Computed values

DFT (PBEsol) gives the (100) facet of tetragonal CaAgCuSi₂ (I-4m2) (thickness t = 4.1 Å) a work function Φ of 3.7 eV. DFT (PBEsol) predicts that Al_Sb⁰ in orthorhombic Al₄PAsSb₂ (Amm2) (48-atom supercell, referenced to the pure elements) has an E_f of 2.4 eV.